Simulation summary

formula, symmetry, system, functional, result
ordered In0.75Ga0.25N, Pm, "ε = +3% along [010], all other strain components zero", PBEsol, energy relative to the unstrained structure 8.757 meV/atom; axial stress under uniaxial loading (tensile positive) 6.388 GPa
NbW2S6, -, "ultrathin sheet, uniaxial strain of +2.4% parallel to the shortest primitive vector, no Poisson relaxation", PET-MAD-S 1.6 (machine-learned potential), energy relative to the unstrained structure 6.564 meV/atom; uniaxial stress as force per unit width (positive for tension) 2.810 N/m
CoCu, R-3m, +0.75% axial strain in the [11-20] direction, MEAM (force field), energy relative to the unstrained structure 0.396 meV/atom; axial stress under uniaxial loading (tensile positive) 1.441 GPa
ZrS2 (zirconium disulfide), -, "ultrathin sheet, uniaxial strain ε_yy = +2.4%, y in-plane and ⊥ shortest lattice vector", MACE-MPA-0 (machine-learned potential), energy relative to the unstrained structure 4.708 meV/atom; uniaxial stress as force per unit width (positive for tension) 1.563 N/m
Na4SnO4 (sodium orthostannate), P-1, -4.5% axial strain in the [001] direction, PBEsol, energy relative to the unstrained structure 4.981 meV/atom; axial stress under uniaxial loading (tensile positive) -2.234 GPa
SiO2 (silica), P6222, "(10-10) plane strained biaxially by +3%, remaining dimensions unchanged", PBE, energy relative to the unstrained structure 22.75 meV/atom; mean in-plane stress (negative in compression) 8.266 GPa
H4Pb2CuO4Cl2, P4mm, +2% biaxial strain in the (001) plane, CHGNet 0.3.0 (machine-learned potential), energy relative to the unstrained structure 2.066 meV/atom; mean in-plane stress (negative in compression) 1.017 GPa
Li2ClI, R-3m, "-3.6% biaxial strain in the (10-10) plane, other dimensions held", PBE, energy relative to the unstrained structure 11.46 meV/atom; mean in-plane stress (negative in compression) -2.515 GPa
Ga2NAs, P-4m2, +1.5% shear strain between [001] and [110], PBE, energy relative to the unstrained structure 0.779 meV/atom; shear stress τ 0.986 GPa
ordered BaZr0.5Ti0.5O3, P4/mmm, +2% axial strain in the [001] direction, r²SCAN+rVV10, energy relative to the unstrained structure 4.553 meV/atom; axial stress under uniaxial loading (tensile positive) 5.177 GPa
GaN (gallium nitride), -, -0.75% (0001) biaxial strain, vdW-DF2, energy relative to the unstrained structure 1.622 meV/atom; mean in-plane stress (negative in compression) -2.824 GPa
ordered MoS0.5Se1.5, P3m1, +1.5% (0001) biaxial strain, PBE+D3(BJ), energy relative to the unstrained structure 6.107 meV/atom; mean in-plane stress (negative in compression) 3.411 GPa